Simulation summary

We ran a mean-field microkinetic model on optB88-vdW//rev-vdW-DF2 (worse than guessing on published processes) on thermally driven ALD of IrAl by alternating exposure of the mixed aluminum/iridium-terminated IrAl(110) surface to IrF$_{6}$ and then Al(CH$_{3}$CH(CH$_{2}$)CH$_{3}$)3 (doses: 10 Pa for 2 s then 100 Pa for 10 s, with 5 s purges) (remark: this model missed its lab check; saturation is unsure, as dense layers rebuild the surface; no growth of IrAl, with solid AlF3 favoured; that may be false, as this functional puts deposition too far uphill) and found that its net Al growth per cycle (200 °C) is 0.00 atoms/nm² and its net Ir growth per cycle (200 °C) is 0.00 atoms/nm².